DFT results

Formula  Case  Theory  Calculated min. direct gap [eV]
double perovskite MgLa2GeO6  -3% equibiaxial strain in (0001), other strain components zero  DD-PBE0  6.510